Calculated properties

Calculations on a random atom in non-crystalline In-Ga oxide of metal composition In:Ga = 1:5 (defect-free) with HSE06 ΔSCF on r²SCAN geometries (remark: not checked against measurements; a learned potential made the glass) yield an In 3d ⟨ΔEb⟩ over 16 sites (zero at the mean In binding energy of the film without defects) of -0.01 eV, an In 3d chemical shift with respect to the average In 3d binding energy in the defect-free film, lowest of 16 sites of -0.52 eV, a XPS binding-energy shift of In 3d from the indium average in the defect-free film (highest value among 16 sites) of 0.39 eV, an In 3d binding energy shift scatter (1σ, 16 sites) of 0.26 eV, an average In 3d binding energy shift of the 5 In atoms coordinated by 5 O, with respect to the In average in the defect-free film of 0.13 eV and an average In 3d binding energy shift of the 11 In atoms coordinated by 6 O, with respect to the In average in the defect-free film of -0.07 eV.